Calculated properties

PBE0-D3(BJ)//ωB97X-D3(BJ) run on the gas-phase oxygen transfer Ir(acac)(cod) + N2O → IrO(acac)(cod) + N2, acac: acetylacetonate, cod: 1,5-cyclooctadiene (remark: the same calculation in ωB97M-V missed its lab check on transition metals' reaction enthalpies; strong spin-orbit coupling is left out) finished: H(products) − H(reactants) at 298 K = -0.5 kJ/mol
PBE0-D3(BJ)//ωB97X-D3(BJ) run on the gas-phase protolysis AlH(CH3)2 + CH3C(O)OH → AlH(CH3C(O)O)(CH3) + CH4 finished: H(products) − H(reactants) at 298 K = -214.2 kJ/mol
PW6B95-D3(BJ)//ωB97X-D3(BJ) run on the gas-phase silylation Ti(CH3)2Cp2 + Si2H6 → Ti(SiH3)(CH3)Cp2 + SiH3CH3 (remark: not checked against measurements) finished: H(products) − H(reactants) at 298 K = -62.0 kJ/mol
PW6B95-D3(BJ)//ωB97X-D3(BJ) run on gas-phase oxidative addition Ru(Me-amd)2(CO) + CH3CH2I → Ru(Me-amd)2(C2H5)I(CO), Me-amd: N,N'-dimethylacetamidinate (remark: the same calculation in ωB97M-V missed its lab check on transition metals' reaction enthalpies; the path may end in a higher isomer of the product) finished: H(products) − H(reactants) at 298 K = -50.7 kJ/mol
r2SCAN-D4//ωB97X-D3(BJ) run on gas-phase protolysis WHCp2I + HI → WCp2I2 + H2 (remark: the same calculation in ωB97M-V missed its lab check on transition metals' reaction enthalpies) finished: H(products) − H(reactants) at 298 K = -49.1 kJ/mol
PBE0-D3(BJ)//ωB97X-D3(BJ) run on gas-phase reaction BBr3 + (CH3)3CNH2 → BBr2NHC(CH3)3 + HBr finished: H(products) − H(reactants) at 298 K = -67.9 kJ/mol
ωB97M-V//ωB97X-D3(BJ) run on oxidative addition reaction NiCl2 + SiH2Cl2 → NiH(SiHCl2)Cl2 in the gas phase (remark: this method missed its lab check on transition metals' reaction enthalpies; spin-contaminated; a species has a lower, rearranged form; a species is a high-lying singlet, not what would really form) finished: H(products) − H(reactants) at 298 K = 183.3 kJ/mol, ΔG of reaction at 100 °C and 1 bar = 233.9 kJ/mol, ΔG of reaction at 200 °C and 1 bar = 248.0 kJ/mol, ΔG of reaction at 300 °C and 1 bar = 262.1 kJ/mol, ΔG of reaction at 400 °C and 1 bar = 276.0 kJ/mol
PBE0-D3(BJ)//ωB97X-D3(BJ) run on gas-phase ligand exchange Cu(N,N'-diisopropylacetamidinate) + AlI3 → CuI + Al(N,N'-diisopropylacetamidinate)I2, iPr-amd: N,N'-diisopropylacetamidinate (remark: not checked against measurements) finished: H(products) − H(reactants) at 298 K = -200.3 kJ/mol
PBE0-D3(BJ)//ωB97X-D3(BJ) run on WBr5 + (CH3)2NNH2 → W(CH3N(CH3)NH)Br4 + HBr (protonolysis, gas phase) (remark: the same calculation in ωB97M-V missed its lab check on transition metals' reaction enthalpies; strong spin-orbit coupling is left out) finished: H(products) − H(reactants) at 298 K = -57.5 kJ/mol
CCSD(T)//ωB97X-D3(BJ) run on gas-phase ligand exchange between MoO2Br2 and In(CH3)3 to form MoO2(CH3)Br and In(CH3)2Br (remark: not checked against measurements) finished: H(products) − H(reactants) at 298 K = -47.1 kJ/mol
ωB97M-V//ωB97X-D3(BJ) run on gas-phase reaction WOClI3 + HI → WOI4 + HCl (remark: this method missed its lab check on transition metals' reaction enthalpies) finished: H(products) − H(reactants) at 298 K = 10.3 kJ/mol, ΔG of reaction at 100 °C and 1 bar = 16.2 kJ/mol, ΔG of reaction at 200 °C and 1 bar = 18.1 kJ/mol, ΔG of reaction at 300 °C and 1 bar = 20.0 kJ/mol, ΔG of reaction at 400 °C and 1 bar = 22.1 kJ/mol
PW6B95-D3(BJ)//ωB97X-D3(BJ) run on oxidative addition reaction Pt(PF3)3 + CH3CH2I → Pt(C2H5)I(PF3)3 in the gas phase (remark: the same calculation in ωB97M-V missed its lab check on transition metals' reaction enthalpies; the path may end in a higher isomer of the product) finished: H(products) − H(reactants) at 298 K = -40.9 kJ/mol